We ran B2GP-PLYP-D3(BJ)//ωB97X-D3(BJ) on the gas-phase dissociative ionization e⁻ + Ir(C5Me5)(CO)2 → Ir(CO)2⁺ + C5Me5 + 2 e⁻ (remark: not checked against measurements; a ground state's spin is unsure) and found that its 0 K thermochemical limit for the reaction is 13.10 eV.

When a Ga atom (bonded to 4 O; to 5 O without the defect; 2.45 Å from the defect) at interstitial H (charge +1; as a hydroxyl; nearest metals Ga at 2.4 Å, Zn at 2.6 Å, Ga at 2.6 Å, Ga at 3.1 Å and Zn at 3.1 Å) in InGaZnO4 with an amorphous structure is calculated with HSE06 on r2SCAN geometries (remark: such values missed their lab check; a learned potential made the glass; the sign means little, as η is near 1), the ⁷¹Ga quadrupole coupling constant (C_Q) is 16.7 MHz.

When a vacancy–Zn defect pair (V_{In}–Zn_{In}) in c-In2O3 (lowest-energy structure on the migration pathway) is calculated with r2SCAN (remark: the pair may not be bound; a rival form or path lies close; not checked against measurements), the lowest principal elastic dipole moment at charge -4 and E_F = E_v (positive sign: defect expands the lattice) is 5.5 eV, the elastic dipole P_mid (intermediate eigenvalue, positive for outward expansion of the crystal), charge -4, E_F = VBM is 6.2 eV and the highest elastic dipole principal value for the defect with charge -4, Fermi level at the top of the valence band (expansion positive) is 11.4 eV.

When tetragonal (P42/nmc) HfO2 (clamped to the polar phase's (101) plane at 0% biaxial strain, in its own lowest orientation) is calculated with LDA (remark: the same calculation in r2SCAN+rVV10 missed its lab check; functionals disagree widely), the ε_r^S (static, mean) is 54.2, the static ε^S_33 in the film frame, fourfold axis at ~45° to the film normal is 45.5, the minimum principal value of the static relative permittivity tensor at fixed strain is 18.0, the middle principal static relative permittivity at fixed strain is 69.4 and the ε_max^S (static, largest principal value) is 75.1.

When the adsorbed product of the step Si-H* + HfCp(NMe2)3 → Si-NMe2* + HfH(C5H5)(NMe2)2 on H–Si(100)(2×1) with one Si–H bond per dimer atom (adsorption density 0.85 nm⁻²) is calculated with r2SCAN on r2SCAN+rVV10 geometries (remark: the product may have lower forms), the vacuum level (VL) shift due to the adsorbate, referenced to the adsorbate-free surface is -0.28 eV.

When a vacuum-separated ZrO2 (101) slab containing 4 cation planes and constructed from the non-centrosymmetric orthorhombic structure (space group Pca2_1) (polar c axis, 37 Å² surface cell with 3 H2O adsorbed per face and 1 H⁺ moved from the P+ face to the P− face) is calculated with one-shot HSE06 on r2SCAN+rVV10 orbitals and geometries (remark: not checked against measurements; sensitive to the arrangement of H; the k-mesh can miss a band edge), the electron affinity χ of the positively poled surface, referenced to the bulk conduction band minimum is 0.70 eV and the E_ea relative to the bulk conduction-band edge (negatively polarised face) is 1.05 eV.

When the band of the bend of SH bonded to Hf (mixed with the torsion of OH bonded to Si; one mode per cell) at the reacting site after the step O-HfCl3* + H2S → O-HfCl2(SH)* + HCl (earlier: HfCl4 binds at O-H and loses Cl as HCl) on (101)-oriented alpha-cristobalite SiO2 with 4.9 Q3 Si-OH surface sites per nm² (supercell cross-section 1.6 nm²) is calculated with PBEsol (remark: not checked against measurements; the product may have lower forms), the infrared band strength per cell for out-of-plane polarisation is 4.7 km/mol.

We ran ωB97X-D3(BJ) on gaseous WCp2H⁻ (singlet, anion of: bis(cyclopentadienyl)hydridotungsten) and found that its zero-point vibrational energy (ZPVE) is 4.738 eV.

When the acid dissociation [WO(OH)3(H2O)2] ⇌ [WO(OH)4(H2O)]⁻ + H⁺ in water is calculated with PBE0-D3(BJ)/SMD//B3LYP-D4 with 12 explicit outer waters (remark: the same calculation in ωB97M-V/SMD missed its lab check; the method's mean absolute error on like measurements is 2.2 log units), the acid dissociation constant (pKa) at 25 °C is 5.0.

We ran r2SCAN with semicore states on an O atom (bonded to 1 Ga and 3 Zn at 1.94 to 2.11 Å) in amorphous Ga-Zn oxide (Ga:Zn = 1:2) (defect-free, quenched sample 2) (remark: such values missed their lab check; a learned potential made the glass) and found that its ¹⁷O quadrupole coupling constant (C_Q) is 2.77 MHz.

When the gas-phase dissociative electron attachment e⁻ + Si(OMe)3(OAc) → Si(OMe)2(OAc) + OCH3⁻ is calculated with ωB97M-V//ωB97X-D3(BJ) (remark: not checked against measurements), the 0 K thermochemical limit for the reaction is 3.51 eV.

We ran RPBE//rev-vdW-DF2 on the reaction Cu(cod)* → Cu* + cod* on Cu(111) (cod: 1,5-cyclooctadiene) (remark: this method puts whole depositions too far uphill) and found that its reaction energy for separately adsorbed reactants and products is 0.91 eV.

When the isolated neutral Cu–Ag diatomic system (lowest-lying state found, measured from the free-atom dissociation limit) is calculated with scalar-relativistic MP2 (remark: not checked against measurements), the V(r = 1.5 Å) is 13.29 eV, the V(r = 1.6 Å) is 7.475 eV, the V(r = 1.8 Å) is 1.376 eV, the V(r = 2 Å) is -1.011 eV and the V(r = 2.2 Å) is -1.794 eV.

When HfCuSi [Pnma] (r2SCAN structure, axes b < a < c) is calculated with r2SCAN + SOC + Boltzmann transport with a constant mean free path (remark: the same calculation in r2SCAN missed its lab check), the weak-field ordinary Hall coefficient at 295 K with the magnetic field along the a axis is 3.16 ×10⁻¹⁰ m³/C, the weak-field ordinary Hall coefficient at 295 K with the magnetic field along the b axis is 3.82 ×10⁻¹⁰ m³/C, the normal Hall coefficient at 295 K in a weak magnetic field parallel to c (negative for n-type conduction) is 1.44 ×10⁻¹⁰ m³/C and the direction-averaged ordinary low-field Hall coefficient R_H at 295 K (negative for electrons) is 2.80 ×10⁻¹⁰ m³/C.

We ran r2SCAN+rVV10 on initially bare Mo(100), after adsorbing 5.1 Cl per nm² (0.79 nm² cell) (remark: a rebuilt layer, which a real surface needn't reach; r2SCAN+rVV10's magnetism here may be an artefact) and found that its q_Mo from Bader analysis before modification, averaged over surface Mo that will bond to 1 added Cl is -0.10 e, its q_Mo from Bader analysis, averaged over surface Mo with 1 bonded added Cl, after modification is 0.25 e, its ⟨d(Mo–Mo)⟩ of the intact back bonds before modification for surface Mo bonded to 1 of the added Cl atoms is 2.692 Å and its d_bb(Mo–Mo), mean over intact back bonds, after modification, surface Mo bonded to 1 added Cl is 2.864 Å.

When a vacuum-separated Hf0.5Zr0.5O2 (001) slab containing 6 cation planes and constructed from the non-centrosymmetric orthorhombic structure (space group Pca2_1) (polar axis c, Hf and Zr in alternate planes, with 2 × (F⁻ added on the positive face and O replaced by F on the negative face) per 26 Å² cell, faces named by its polarization as cut) is calculated with one-shot HSE06 on r2SCAN+rVV10 orbitals and geometries (remark: not checked against measurements; the film left that phase as it relaxed, and what it became depends on the search; rough, as the bare film leaves this phase), the energy of reaction of HF with the clean slab to give surface charges and H2O, per charge pair (negative if downhill) is -2.826 eV.

When a Zn atom (neighbours O at 1.91, 1.97, 2.03, 2.09 and 2.47 Å; nearest metal In at 2.91 Å; 4.85 Å from the defect) at an O vacancy (charge +1; the missing O was bonded to 2 In and 1 Ga; nearest metals In at 1.7 Å, Ga at 1.8 Å, In at 2.5 Å, Ga at 2.9 Å and Zn at 3.0 Å) in non-crystalline In–Ga–Zn oxide with [In]:[Ga]:[Zn] = 2:3:1 is calculated with HSE06 on r2SCAN geometries (remark: a learned potential made the glass; this form is never the stable one in HSE06), the s-like net spin within the atom's PAW radius is 0.003 electrons, the p-electron spin moment of the atom within its PAW sphere is 0.003 electrons and the local d spin magnetization in the PAW sphere is 0.001 electrons.

When penetration of atomic boron into the silicon-terminated (10-12) surface of TaSi2 (θ_B = 1.0 atoms/nm², lowest surface minimum → lowest subsurface minimum ≤ 2.15 Å deep) is calculated with BEEF-vdW on rescaled rev-vdW-DF2 geometries (remark: not checked against measurements), the overall energy barrier without zero-point correction is 1.31 eV.

When a Ge atom (bonded to 4 O at 1.73 to 1.76 Å; 1.4 Å into the amorphous GeO2 from the interface) in a stack of GeO2/Ge(001) system with nitrogen incorporation is calculated with PBEsol ΔSCF on HSE06 geometries (remark: atoms' shifts narrowly missed their lab check; one small model of the interface; includes this model's interface dipole), the germanium 2p binding energy minus its average over the interior of the Ge layer is 1.79 eV, the initial-state Ge 2p CLS (vs. Ge interior average) is 0.11 eV and the final-state term of ΔE_B(Ge 2p) relative to the mean line in the Ge interior is 1.68 eV.

When the reaction cyclo[C(CH3)CH2CH2CHCH]* → MeCpH* + H* on Pt(111) (MeCpH: 1-methylcyclopentadiene) is calculated with r2SCAN+rVV10//rev-vdW-DF2 (remark: the same calculation in rev-vdW-DF2 missed its lab check), the transition-state energy relative to the adsorbed reactant is 0.66 eV.

We ran r2SCAN+rVV10 on w-ZnO(10-10) (wurtzite) following HF adsorption on the clean surface to θ = 6.0 nm⁻² (1.34 nm^2 surface supercell) (remark: a rebuilt layer, which a real surface needn't reach) and found that its q_Zn from Bader analysis before modification, averaged over surface Zn that will bond to 1 added F is 1.27 e, its q_Zn from Bader analysis, averaged over surface Zn with 1 bonded added F, after modification is 1.34 e, its avg. Zn-O back bond length, surface before modification, intact bonds, surface Zn with 1 added F is 1.946 Å and its avg. Zn-O back bond length, modified surface, intact bonds, surface Zn with 1 added F is 1.958 Å.

When the reaction Ru(cod)(CO)3* → Ru(cyclo[CCH2CH2CHCHCH2CH2CH])(CO)3* + H* on Ru(0001) (cod: 1,5-cyclooctadiene) is calculated with optB88-vdW//rev-vdW-DF2 (remark: the same calculation in rev-vdW-DF2 missed its lab check; a ligand is bound by another atom than usual), the transition-state energy relative to the adsorbed reactant is 0.51 eV.

When the gas-phase dissociative ionization e⁻ + HfCpH3 → HfCpH2⁺ + H + 2 e⁻ is calculated with PBE0-D3(BJ)//ωB97X-D3(BJ) (remark: not checked against measurements), the 0 K thermochemical limit for the reaction is 9.52 eV.

We ran HSE06 on oxygen vacancy near the Al2O3/Al0.25Ga0.75N(0001) interface (depth 4.7 Å in a-Al2O3 from interface 2 with the N face (000-1) of Al0.25Ga0.75N, site with 3 Al neighbours) (remark: one site in one model; shallow levels aren't counted; a lower structure may be missing) and found that its q(E_F = E_VBM), Al0.25Ga0.75N is 2 e and its stable charge state at the CBM of Al0.25Ga0.75N is 0.00 e.

When near-interface Al_In plus H in an a-Al2O3/a-In3GaZn2O8 stack (in the amorphous Al2O3, 0.1 Å away from interface 1) is calculated with HSE06 (remark: one site in one model; its depth differs with its charge), the total spin magnetic moment (q = +2) is 1 μ_B and the Hirshfeld spin population of the most spin-polarized atom, O, charge state +2 is 0.66 μ_B.

We ran DD-RSH-CAM on Ni at an interstitial site (Ni_{i}) in rutile TiO2 and found that its nearest-neighbour Ni–O distance, charge state +4 is 1.80 Å, its nearest-neighbour Ni–O distance, charge state +3 is 1.77 Å, its nearest-neighbour Ni–O distance, charge state +2 is 1.89 Å and its nearest-neighbour Ni–O distance, charge state 0 is 1.88 Å.

We ran RPBE on Pd_3 cluster on the bare (0001) surface of θ-TaN with Ta as the outermost layer (lowest-energy structure found, unreacted with the surface) (remark: the same calculation in r2SCAN+rVV10 missed its lab check; this method wrongly makes the bulk metal magnetic) and found that its energy per atom relative to the bulk metal is -1.21 eV.

We ran harmonic transition-state theory on r2SCAN+rVV10//rev-vdW-DF2 on CH3CCH* → CH3CC* + H* on the Al-terminated θ-CuAl2(001) surface (remark: the same calculation in rev-vdW-DF2 missed its lab check on barriers) and found that its log10 k_fwd (s⁻¹) at 200 °C is -3.3, its log10 k_fwd (s⁻¹) at 300 °C is -0.3, its log10 k_fwd (s⁻¹) at 400 °C is 1.8 and its log10 γ at 300 °C, γ = reaction probability per gas-surface collision is 0.0.

When the aqueous equilibrium [Ru(H2O)6]³⁺ + C10H12N2O8⁴⁻ ⇌ [Ru(C10H12N2O8)(H2O)]⁻ + 5 H2O (ligand, in any protonation state: ethylenediaminetetraacetate) is calculated with r2SCAN-D4/SMD//B3LYP-D4 with no outer waters (remark: the same calculation in ωB97M-V/SMD missed its lab check; the method's mean absolute error on like measurements is 8.8 log units), the log10 of the stability constant at 25 °C is 78.5.

We ran HSE06 on F on O's site next to interstitial H in ZrSiO4 [I41/amd] (in its lowest form at each charge) (remark: the pair may not be bound; not checked against measurements) and found that its relaxation volume ΔV_rel of the +2 charge state, Fermi energy at the valence band edge is 4.4 Å3, its relaxation volume (charge state +2, electron reservoir at the CBM) is 13.3 Å3, its dE_f/dε_∥ ((001) biaxial strain, tension positive, charge state +2, E_F = E_VBM) is -70 meV/%, its strain derivative of the defect formation energy for uniaxial stress along [100] (tensile strain positive), charge state +2, E_F at the VBM, minimum over defect orientations is -112 meV/% and its formation energy change per unit tensile strain under [100] uniaxial stress, highest value over orientations, q = +2, E_F at the valence band maximum is 46 meV/%.

We ran B3LYP-D4/C-PCM on acid hydrolysis of the Si–O bond in the low-k organosilicate cluster model Si(CH3)2F-OSiH3 by aqueous H3O⁺ (1 M etchant, 3 more waters treated explicitly, associative channel) (remark: this method missed its lab check; probably too high, as the hydronium must stay beside the bond) and found that its ΔG at 25 °C from the lower to the upper of the two points defining the ωB97M-V barrier is 108.6 kJ mol⁻¹.

When hexagonal WRh3 [P6_3/mmc] is calculated with r2SCAN + Boltzmann transport (remark: this method missed its lab check), the phonon-limited electrical resistivity along a at 673 K is 51.8 uOhm cm, the phonon-limited electrical resistivity along c at 673 K is 42.6 uOhm cm and the average electrical resistivity over crystal directions at 673 K, phonon scattering only is 48.3 uOhm cm.